| Formula | Symmetry | System | experiment | Theory | Remark | Result |
|---|---|---|---|---|---|---|
| silver(III) oxide | Fdd2, orthorhombic | free holes | - | r2SCAN + spin-orbit coupling | The undoped crystal's own electrons and holes change the coefficient by 10 μV/K or more up to 10¹⁹ per cm³ at 600 K and up to 10²⁰ at 900 K, and the second set's often at heavier doping and lower temperature too. Those values, of which some even have their sign reversed, hang on the gap, and on giving electrons and holes the same relaxation time. r2SCAN usually makes a gap too narrow. HSE06 gives these bands a gap of 1.71 eV | thermopower S with 1e+18 carriers/cm³ at 900 K -350 uV/K; thermopower S with 1e+19 carriers/cm³ at 900 K -276 uV/K; thermopower S with 1e+20 carriers/cm³ at 900 K 332 uV/K; thermopower S with 1e+21 carriers/cm³ at 900 K 274 uV/K |
| Sr4P2Te | Fd-3m, cubic | conduction electrons | - | HSE06 + spin-orbit coupling | - | peak thermoelectric power factor per relaxation time at room temperature 2.5 ×10¹⁰ W/(m K² s); peak thermoelectric power factor per relaxation time at 600 K 6.5 ×10¹⁰ W/(m K² s); peak thermoelectric power factor per relaxation time at 900 K 11 ×10¹⁰ W/(m K² s) |
| Bi2(SeO3)2(SeO4) | C2/c, monoclinic | - | - | DFT (r2SCAN) | - | peak center of the strongest Raman line 851 1/cm; percent of the area under the Raman spectrum due to the strongest band 11; scattering efficiency per unit path length and solid angle of the strongest Raman peak 190 ×10⁻⁹ per cm per sr; sum of the scattering efficiencies of all Raman lines 1700 ×10⁻⁹ per cm per sr; directionally averaged high-frequency permittivity 4.02 |
| BaCa(SO4)2 | P-3m1, trigonal | free holes | - | r2SCAN + spin-orbit coupling | - | peak thermoelectric power factor per relaxation time at room temperature 10 ×10¹⁰ W/(m K² s); peak thermoelectric power factor per relaxation time at 600 K 19 ×10¹⁰ W/(m K² s); peak thermoelectric power factor per relaxation time at 900 K 23 ×10¹⁰ W/(m K² s) |
| half-Heusler HfRhBi | - | - | - | DFT (r2SCAN) | - | root-mean-square displacement of Hf along one axis at 0 K 0.030 Å; root-mean-square displacement of Rh along one axis at 0 K 0.034 Å; root-mean-square displacement of Bi along one axis at 0 K 0.029 Å |
| SrAl2Si2O8 | C2/c | Sr 3d core level, reference: strontium, in space group 225 | - | DFT (r2SCAN) | - | binding energy relative to the valence band maximum 132.00 eV; core-level shift -2.20 eV; initial-state core-level shift -4.63 eV; core-hole screening contribution to the binding energy shift 2.42 eV |
| BaBiSbO6 | P-31c, trigonal | at a temperature of 600 K | - | DFT (r2SCAN) | - | ω at 50% κ_ph accumulation 55 1/cm; ω at 90% κ_ph accumulation 219 1/cm |
| Zn2SnSiAs4 | I-4 | holes | - | r2SCAN + spin-orbit coupling | The undoped crystal's own electrons and holes change the coefficient by 10 μV/K or more up to 10¹⁸ per cm³ at 900 K, and the second set's often at heavier doping and lower temperature too. Those values hang on the gap, and on giving electrons and holes the same relaxation time. r2SCAN usually makes a gap too narrow. HSE06 gives these bands a gap of 1.31 eV | thermopower S with 1e+18 carriers/cm³ at 600 K 579 uV/K; thermopower S with 1e+19 carriers/cm³ at 600 K 383 uV/K; thermopower S with 1e+20 carriers/cm³ at 600 K 206 uV/K; thermopower S with 1e+21 carriers/cm³ at 600 K 85 uV/K |
| calcium tantalum oxynitride | Pmc2_1, orthorhombic | at a temperature of 300 K | - | DFT (r2SCAN) | - | cubic anharmonic force as a percentage of the harmonic force at classical thermal displacements 13; percentage contribution of four-phonon processes to the scattering of heat-carrying phonons 7; percent of lattice heat conduction due to interband phonon tunneling 16 |
| cubic ZnIn2S4 | Fd-3m | - | - | DFT (r2SCAN) | - | largest phonon frequency in the Brillouin zone 357 1/cm; average phonon frequency ⟨ω⟩ 195 1/cm; T_D derived from the average phonon frequency 375 K; largest gap in the phonon spectrum 11 1/cm; zero-point energy 36.3 meV/atom; specific heat capacity at constant volume c_V (T = 298 K) 0.378 J g⁻¹ K⁻¹ |
| Sr3SeS2 | Immm, orthorhombic | free holes | - | r2SCAN + spin-orbit coupling | - | maximum power factor per unit relaxation time (PF/τ) for Seebeck magnitudes ≥ 100 μV/K at room temperature 6.6 ×10¹⁰ W/(m K² s) |
| SmMgGa | P-62m | electrons | - | hybrid DFT (HSE06) | - | peak thermoelectric power factor per relaxation time at room temperature 3.5 ×10¹⁰ W/(m K² s); peak thermoelectric power factor per relaxation time at 600 K 11 ×10¹⁰ W/(m K² s); peak thermoelectric power factor per relaxation time at 900 K 20 ×10¹⁰ W/(m K² s) |
| palladium tetrafluoride | Fdd2, orthorhombic | conduction electrons | - | HSE06 + spin-orbit coupling | The electrons are so heavy that they may hop rather than move in bands, which the calculation assumes | thermopower S with 1e+18 carriers/cm³ at room temperature -809 uV/K; thermopower S with 1e+19 carriers/cm³ at room temperature -611 uV/K; thermopower S with 1e+20 carriers/cm³ at room temperature -412 uV/K; thermopower S with 1e+21 carriers/cm³ at room temperature -213 uV/K |
| Na2ZnSi3O8 | P2_1, monoclinic | - | - | DFT (r2SCAN) | - | peak center of the strongest Raman line 612 1/cm; percent of the area under the Raman spectrum due to the strongest band 15; scattering efficiency per unit path length and solid angle of the strongest Raman peak 14 ×10⁻⁹ per cm per sr; sum of the scattering efficiencies of all Raman lines 90 ×10⁻⁹ per cm per sr; directionally averaged high-frequency permittivity 2.48 |
| InAl4Sb5 | Imm2, orthorhombic | free holes | - | HSE06 + spin-orbit coupling | - | peak thermoelectric power factor per relaxation time at room temperature 5.5 ×10¹⁰ W/(m K² s); peak thermoelectric power factor per relaxation time at 600 K 15 ×10¹⁰ W/(m K² s); peak thermoelectric power factor per relaxation time at 900 K 25 ×10¹⁰ W/(m K² s) |
| Sr4N2S | Cmcm, orthorhombic | free holes | - | r2SCAN + spin-orbit coupling | The undoped crystal's own electrons and holes change the coefficient by 10 μV/K or more up to 10¹⁹ per cm³ at 900 K, and the second set's often at heavier doping and lower temperature too. Those values, of which some even have their sign reversed, hang on the gap, and on giving electrons and holes the same relaxation time. r2SCAN usually makes a gap too narrow. HSE06 gives these bands a gap of 1.32 eV | thermopower S with 1e+18 carriers/cm³ at room temperature 555 uV/K; thermopower S with 1e+19 carriers/cm³ at room temperature 358 uV/K; thermopower S with 1e+20 carriers/cm³ at room temperature 173 uV/K; thermopower S with 1e+21 carriers/cm³ at room temperature 64 uV/K |
| zirconium thallium carbide MAX phase | - | - | - | HSE06 + spin-orbit coupling | - | intrinsic Seebeck coefficient at room temperature with DOS scattering -17 uV/K; intrinsic Seebeck coefficient at 600 K with DOS scattering -22 uV/K; intrinsic Seebeck coefficient at 900 K with DOS scattering -22 uV/K |
| cubic rubidium hexafluorotitanate | - | free holes | - | HSE06 + spin-orbit coupling | The holes are so heavy that they may hop rather than move in bands, which the calculation assumes | thermopower S with 1e+18 carriers/cm³ at 900 K 917 uV/K; thermopower S with 1e+19 carriers/cm³ at 900 K 718 uV/K; thermopower S with 1e+20 carriers/cm³ at 900 K 520 uV/K; thermopower S with 1e+21 carriers/cm³ at 900 K 320 uV/K |
| gallium selenide | C2/m, monoclinic | - | GaSe (ε, P-6m2): highest zone-centre phonon = 308.6 cm⁻¹ (298 K, A1' mode, Raman) | r2SCAN+rVV10 | without LO-TO splitting | highest phonon wavenumber at q = 0 (without LO–TO splitting) 313 1/cm |
| Li4WO5 | P-1, triclinic | - | - | DFT (r2SCAN) | - | avg. on-site spring constant k of Li 58 N/m; avg. on-site spring constant k of W 722 N/m; avg. on-site spring constant k of O 234 N/m |
| NaTmS2 | R-3m, rhombohedral | at a temperature of 300 K | - | DFT (r2SCAN) | - | lattice heat conductivity 4.5 W/mK; isotope-pure lattice thermal conductivity (LTC) 4.5 W/mK; κ_L at 100 nm grain size 3.2 W/mK; lattice contribution to the thermal diffusivity 2.6 mm²/s; isochoric volumetric heat capacity 1.76 MJ/(m³ K); heat-capacity-weighted anharmonic linewidth (% of frequency) 1.9 |
| WFeSi | F-43m, cubic | - | - | DFT (r2SCAN) | without LO-TO splitting | highest phonon wavenumber at q = 0 (without LO–TO splitting) 371 1/cm |
| α-cadmium chromate | - | at a temperature of 300 K | - | DFT (r2SCAN) | - | median mean free path of heat-carrying phonons 29 nm; median group speed of heat-conducting phonon modes 2.3 km s⁻¹; median τ_ph (heat carriers) 11 ps |
| CaLa2RhO6 | P2_1/c, monoclinic | - | - | DFT (r2SCAN) | - | vibrational Helmholtz energy A_vib at 50 K 56 meV/atom; vibrational Helmholtz energy A_vib at 100 K 54 meV/atom; vibrational Helmholtz energy A_vib at 200 K 43 meV/atom; vibrational Helmholtz energy A_vib at 298 K 24 meV/atom; vibrational Helmholtz energy A_vib at 600 K -73 meV/atom; vibrational Helmholtz energy A_vib at 1000 K -258 meV/atom |